Computed values

Formula, Method, Result
gas-phase ligand exchange TaH3Cp2 + Al(CH3)3 → TaH2(CH3)Cp2 + AlH(CH3)2, ωB97X-D3(BJ), Ta-C distance (new bond in the first product) 2.28 Å; Ta-C Mayer bond order (new bond in the first product) 1.01; Hirshfeld charge on the Ta in the first product 0.33 e; Al-H distance (new bond in the second product) 1.59 Å; Al-H Mayer bond order (new bond in the second product) 0.94; Hirshfeld charge on the Al in the second product 0.55 e
ligand-exchange pathway from Ta(CH3O)5 + Zn(C2H5)2 to Ta(C2H5)(CH3O)4 + Zn(C2H5)(CH3O) in the gas phase, ωB97X-D3(BJ), Ta-C distance (new bond in the first product) 2.15 Å; Ta-C Mayer bond order (new bond in the first product) 1.04; Hirshfeld charge on the Ta in the first product 0.82 e; Zn-O distance (new bond in the second product) 1.78 Å; Zn-O Mayer bond order (new bond in the second product) 0.90; Hirshfeld charge on the Zn in the second product 0.55 e
the gas-phase ligand exchange TaH3Cp2 + Al(CH3)3 → TaH3(CH3)Cp + Al(CH3)2Cp, ωB97X-D3(BJ), Ta-C distance (reacting bond in the first reactant) 2.38 Å; Ta-C Mayer bond order (reacting bond in the first reactant) 2.00; Hirshfeld charge on the Ta in the first reactant 0.25 e; Al-C distance (reacting bond in the second reactant) 1.96 Å; Al-C Mayer bond order (reacting bond in the second reactant) 1.05; Hirshfeld charge on the Al in the second reactant 0.59 e
gas-phase protolysis TaH3Cp2 + N2H4 → TaH3(NH2NH)Cp + CpH, ωB97X-D3(BJ), Ta-C distance (reacting bond in the first reactant) 2.38 Å; Ta-C Mayer bond order (reacting bond in the first reactant) 2.00; Hirshfeld charge on the Ta in the first reactant 0.25 e; H-N distance (reacting bond in the second reactant) 1.02 Å; H-N Mayer bond order (reacting bond in the second reactant) 0.99